Computed values

Formula & Symmetry & Case & Theory & Remark & Workfunction [eV] \\
\hline
CsRbAuP(010) surface & Ama2, orthorhombic & 19.0 Å film & r2SCAN & - & 1.94 \\
Ni₂CuSn₄(101̄1) surface & R3̄m, rhombohedral & 7.1 Å film & LDA & - & 4.41 \\
RhCu5 & - & (010) film, about 7 Å thick, with Pt for the outermost Cu & PBEsol & - & 5.64 \\
Sc₈C₂N₃(110) surface & C2/m, monoclinic & 16.6 Å film & LDA & - & 2.25 \\
HfTiTe4 & P2/m & sheet, 2 layers & optB86b-vdW & - & 5.04 \\
Y₃RhIn₂Al₃(101̄0) surface & P6̄2m, hexagonal & 6.2 Å film & MGGAC & - & 3.46 \\
Pd₆CuAs(100) surface & I4/mmm, tetragonal & 8.1 Å film & r2SCAN & - & 4.91 \\
MnAu₅Cu₆(001) surface & Immm, orthorhombic & 17.8 Å film & HSE06 & - & 4.60 \\
Zr2Pt3Si4 & Cmce & (110) surface, 10.1 Å film & PBEsol & - & 4.60 \\
ScNiC₂ & - & thin (100)-oriented layer, about 8 Å thick, with Co for the outermost Ni & HSE06 & - & 3.66 \\
NiAl₄(110) surface & I4/mmm, tetragonal & 5.9 Å film & optB86b-vdW & - & 4.58 \\
AsP₃ & Pm, monoclinic & atomically thin sheet, 4 layers & SCAN+rVV10 & doubtful & 4.25 \\